DFT results

- a-La2O3/a-SiO2 interface with a nearby oxygen vacancy, 2.4 Å into the amorphous La2O3 from interface 1: TASK (remark: one site in one model; the glass itself may hold the carrier; the same calculation in HSE06 missed its lab check) (0/-1) charge transition level above the a-La2O3 VBM 3.92 eV